Calculated properties

PBEsol+DMFT at 600 K with a fixed double counting, paramagnetic run on Na2Ti2NbTe5 in Pmm2, double counting: fixed, bands: pbesol, kelvin: 600 finished: effective mass enhancement from dynamical mean-field theory = 1.75, DMFT-calculated electronic heat capacity coefficient per f.u. = 34.7 mJ/(mol K²), maximum persistent local magnetic moment along one axis in the paramagnetic state (DMFT) = 0.77 Bohr magnetons